Computed values

PBEsol predicts that the band of the O-H stretch of OH bonded to Ru and Si (one mode per cell) at the reacting site before the step O-Ru(C5H5)* + H2O → O-Ru(OH)* + CpH (earlier: RuCp2 binds at O-H and loses Cp as CpH) on Q³ α-cristobalite SiO2(101) surface (4.9 SiOH nm⁻²) (1.6 nm² cell) (remark: not checked against measurements) has an out-of-plane IR intensity per cell of 7.7 km/mol. r2SCAN-D4/SMD//B3LYP-D4 gives aqueous-phase scission of the hafnium–oxygen bond in HfF3-OHf(OH)3 (a molecular model for HfO2) by the F⁻ ion (3 further explicit waters, etchant at 1 mol/L, a path on which the metal first binds the new group) (remark: this method missed its lab check; the change with temperature is unreliable; the metal has fewer neighbors than in many solids, so may react far more easily than its film; the metal may hold too few waters; ωB97M-V's barriers on metals are below measured ones; forms with a further bridge, which can be much lower, were left out) a lg(k/s⁻¹) per bond from Eyring theory at 80 °C and c(etchant) = 1 mol/L of 2.9. PBEsol ΔSCF on r2SCAN geometries gives strontium substituting for hafnium paired with fluorine substituting for oxygen in monoclinic hafnium dioxide (charge -1, on the O site with 3 Hf at 2.04 to 2.14 Å, atom: Hf with 6 O at 2.04 to 2.22 Å and 1 F at 2.07 Å, 2.1 Å from the defect) (remark: such values missed their lab check, which had only other elements; the frozen core may make Hf's shifts 10 to 20% too large) a Hf 4f binding energy shift with respect to the pristine bulk of 0.10 eV. RPBE//rev-vdW-DF2 predicts that CH3CH(CH3)OH adsorbed on Ir(111) precovered with 2.9 CH2CHCH2 per nm² (1.03 nm² cell) (remark: the same calculation in rev-vdW-DF2 missed its lab check on clean surfaces; the layer rearranges into a higher form than its reference, and a lower one may exist) has an energy of adsorption (negative = exothermic) of 0.94 eV and a ΔE_ads relative to the clean surface (positive = weaker adsorption) of 0.91 eV. r2SCAN+rVV10//rev-vdW-DF2 gives the splitting of Al(C2H5)2Cl* into Al(C2H5)Cl* and C2H5* on the Ni2Al3(10-11) surface with aluminum as the outermost layer (remark: this method puts whole depositions too far uphill) a reaction energy relative to isolated adsorbed species, without coadsorbate interactions of -0.43 eV. r²SCAN gives nitrogen substituting for oxygen paired with gallium substituting for aluminum in alpha-aluminium oxide (charge +3, C1 symmetry, atom: the defect's N, with 2 O and 3 Al as neighbours) a highest local vibrational mode (LVM) frequency with only this atom allowed to move of 755 cm⁻¹, an Einstein wavenumber along the intermediate principal axis (all other atoms fixed) of 615 cm⁻¹ and a lowest principal Einstein frequency of the atom with the rest of the lattice held fixed of 586 cm⁻¹. r2SCAN+rVV10 gives the reaction N-H* + N-B(NH2)2* → (N)2B(NH2)* + NH3 (condensation; following N-H* + BCl3 → N-BCl2* + HCl and then N-BCl2* + NH3 → N-BCl(NH2)* + HCl and then N-BCl(NH2)* + NH3 → N-B(NH2)2* + HCl; the grafted B is bonded to one NH of the surface) on β-Si3N4(0001) with 6.0 NH2 and 6.0 NH per nm² (1.50 nm² cell) (remark: the saddle covers only part of the step) a ZPE correction to the activation barrier of 0.04 eV. RPBE//r2SCAN+rVV10 gives the removal of one surface atom as SiF(g) on Si(100)-(2×1), with one Br on each dimer atom, after replacing 0.8 Br per nm² by F (1.18 nm² cell) (remark: not checked against measurements; an upper bound) an energy of removal at the most favourable site found, using surface ligands where any are needed of 5.11 eV. PBEsol ΔSCF on r2SCAN+rVV10 geometries gives a C atom (bonded to H and 2 C, and to W of the surface; one of 2 alike) of intact adsorbed (benzene)(1,3-cyclohexadiene)ruthenium on bare W(110) (coverage 0.88 per nm²) (remark: its lab check passed, but had no case like this; partly dissociated, with a bond stretched by over 18%) a C 1s binding energy (referenced to the Fermi level, calibrated to one measured line) of 283.82 eV. r2SCAN ΔSCF on r2SCAN+rVV10 geometries gives a surface O atom (bonded to H and Zn, and to Sn of the adsorbate; 0.7 Å above the adsorbate-free surface's top heavy atom) beside the adsorbed product of the step O-H* + Sn(OMe)4 → O-Sn(OMe)3* + MeOH on (0001) face of wurtzite-structure ZnO after hydroxylation, carrying 5.6 OH bridges per nm² (coverage 0.92 per nm²) (remark: its lab check passed, but had no case like this; the slab has an unscreened polarization field; the slab's own field lowers the top's lines by roughly 0.2 eV against the substrate's; the product may have lower forms) a BE(O 1s) relative to E_vac of the surface prior to adsorption (single-line experimental calibration) of 535.27 eV, an O 1s core-level shift with respect to the substrate line of 1.99 eV and an initial-state O 1s chemical shift referenced to the substrate signal of 0.93 eV. HSE06 on r2SCAN geometries gives an O atom (bonded to 2 Ga and 1 Zn; to 2 Ga and 2 Zn without the defect; 2.23 Å from the defect) at an O vacancy (charge +2; the missing O was bonded to 1 In and 2 Ga; nearest metals Ga at 2.4 Å, In at 2.5 Å, Ga at 3.4 Å, In at 3.4 Å and Ga at 3.4 Å) in amorphous mixed oxide of indium, gallium and zinc in the atomic proportions 2:3:1 (remark: such values missed their lab check; a learned potential made the glass; includes a lasting rearrangement of the glass; the sign means little, as η is near 1) an oxygen-17 quadrupolar coupling C_Q of 4.99 MHz. PW6B95-D3(BJ)//ωB97X-D3(BJ) gives the gas-phase abstraction Mo(N(CH3)2)4 + CH3 → Mo(CH3NCH2)(N(CH3)2)3 + CH4 (remark: the same calculation in ωB97M-V missed its lab check on activation energies) a ΔH‡ (298 K, doublet path, vs. separated reactants) of -10.3 kJ mol⁻¹. DD-PBE0 on HSE06 geometries gives Mg on Al's site next to Y on Al's site in wurtzite AlN (space group P63mc) (charge +1, spin 1, about C1 symmetry, nucleus: Al with 4 N at 1.85 to 1.91 Å, 1.91 Å from the atom with the most spin) (remark: the isotropic part lacks core polarization) a ²⁷Al Fermi contact coupling A_iso of -13.4 MHz and a ²⁷Al dipolar hyperfine coupling b (A∥ = a_iso + 2b) of 0.76 MHz. PBEsol on r2SCAN geometries predicts that Sn migration by the vacancy mechanism in VN (space group P-6m2) (on V's site, paired with a vacancy of V) (remark: not checked against measurements; a structure wasn't relaxed in its final electronic state) has a solute–vacancy binding enthalpy at 0 K (positive when the pair is bound) of 0.67 eV. r²SCAN gives a Zn atom (with a share of the trapped electrons; neighbours O at 1.91 and 1.98 Å; nearest metal Zn at 2.46 Å; 1.92 Å from the defect) at an O vacancy holding one H (charge -1; as H on metal; the missing O was bonded to 5 Zn; nearest metals Zn at 1.8 Å, Zn at 1.9 Å, Zn at 2.1 Å, Zn at 2.2 Å and Zn at 2.3 Å) in amorphous ternary oxide containing indium and zinc in a mole ratio of 1 to 2 (remark: a learned potential made the glass; it may ionize in a larger cell; metals trap two of the electrons, and in HSE06 such forms are almost never as stable as charge +1) an increase in s-electron count within the atomic sphere relative to the same atom without the defect of 0.12. LAK on r2SCAN geometries predicts that an O atom (bonded to 1 In, 1 Ga and 1 Zn at 1.86 to 2.20 Å) in amorphous In-Ga-Zn oxide (In:Ga:Zn = 1:4:1) (defect-free, quenched sample 3) (remark: such values missed their lab check; a learned potential made the glass; the sign means little, as η is near 1) has an oxygen-17 quadrupolar coupling C_Q of 4.74 MHz. PBE0-D3(BJ)/SMD//B3LYP-D4 with no outer waters and a literature proton hydration energy gives the dissociation of aqueous [Ca(SO4)(H2O)7] into [Ca(SO4)(OH)(H2O)5]⁻, H⁺ and H2O (ligand, in any protonation state: sulfate) (remark: the same calculation in ωB97M-V/SMD missed its lab check; the method's mean absolute error on like measurements is 4.1 log units) a −log Ka at 25 °C of 15.1. DD-RSH-CAM predicts that Bi on Zn's site in zinc-blende ZnS (space group F-43m) (remark: a further charge may be stable) has a max. stable charge state q of 1 e and a lowest stable charge state of -1 e. harmonic transition-state theory on r2SCAN+rVV10//rev-vdW-DF2 gives RhCl(CO)2(ads) → RhCl(CO)(ads) + CO(ads) on O-covered Rh(211), initial O coverage 7.5 atoms nm⁻² (1.07 nm² cell) (remark: the same calculation in rev-vdW-DF2 missed its lab check on clean surfaces' barriers; the layer rearranges into a higher form than its reference, and a lower one may exist; the barrier may be too high, as the path starts above the reactants' lowest state; the slab's lower magnetic state isn't used; may be too fast, as any rise to the separated fragments isn't counted) a log10 of the forward rate constant in s⁻¹ at 200 °C of 9.2, a log10 of the forward rate constant in s⁻¹ at 300 °C of 10.0 and a log10 of the forward rate constant in s⁻¹ at 400 °C of 10.5. r2SCAN+rVV10 gives polar o-Hf0.5Zr0.5O2 with 12.5% of the cations replaced by Ce ((111) film at +2% biaxial strain, one quasi-random Hf14Zr14Ce4O64 cell, lowest unconstrained path found for polarization reversal in 32 formula units) a transition-state cell volume normalised by the number of cation sites of 34.97 Å3 and a computed bandgap energy (at the transition state) of 2.36 eV. RPBE on rescaled PBEsol geometries predicts that the solute Ge on the (100) surface of Cu (space group Fm-3m) (unreconstructed, with the step along [011], on the vicinal (9 -1 1) surface with terraces 11.4 Å wide, one Ge per 7.6 Å of step, relative to Ge in place of a top-layer Cu atom in the terrace's middle) (remark: not checked against measurements) has a site energy for substitution of a step-edge Cu atom of -0.15 eV, a site energy E_site of an impurity substituting for an outermost-layer Cu atom at the bottom of the step of 0.15 eV, a relative energy of the step-bound adatom configuration (additional Cu atom taken at the bulk energy per atom) of 0.04 eV and a site energy as a terrace adatom (extra Cu atom referenced to the bulk) of 0.28 eV. r2SCAN molecular dynamics predicts that a struck Si lattice atom in carborundum (SiC) (space group P63mc) (4H polytype, on one of the polytype's inequivalent sites, bonded to 4 C, 192-atom cell at 0 K, kicked about 3° off [000-1], 68° from pointing at a bonded neighbour, on a line that passes 0.2 Å from the C atom 3.1 Å ahead, one trajectory after a recoil of 42.8 eV) has an E_pot(t = 3.28 fs) − E_pot(perfect crystal) of 2.39 eV, an E_pot(t = 5.27 fs) − E_pot(perfect crystal) of 4.51 eV, an E_pot(t = 7.32 fs) − E_pot(perfect crystal) of 7.05 eV, an E_pot(t = 10.88 fs) − E_pot(perfect crystal) of 16.52 eV, an E_pot(t = 16.62 fs) − E_pot(perfect crystal) of 21.07 eV and an E_pot(t = 24.49 fs) − E_pot(perfect crystal) of 18.51 eV. r2SCAN+rVV10 predicts that perovskite SrTiO3 with 6 Ca for Sr and 6 Hf for Ti in 8 formula units (one quasi-random cell, stress-free, space group P1, pseudocubic axes a ≤ b ≤ c) (remark: not checked against measurements; the perovskite cell's tilts and polarity may come from its cation order; omits the quantum motion that keeps real SrTiO3 non-polar; includes local shifts around the defects) has a polar displacement parallel to a averaged over titanium sites of 0.041 Å, an average Ti polar off-centering along b of 0.035 Å and an avg. Ti polar shift ∥ c of 0.124 Å. r²SCAN gives N_O with added H near the a-Al2O3/a-InGaZnO4 interface (0.2 Å into the amorphous InGaZnO4 from interface 1) (remark: one site in one model; a metastable level in HSE06; the glass itself may hold the carrier; the passivant doesn't stay bonded at the defect; the same calculation in HSE06 missed its lab check) a thermodynamic transition level ε(+1/0) relative to the valence band maximum of amorphous InGaZnO4 of 0.34 eV.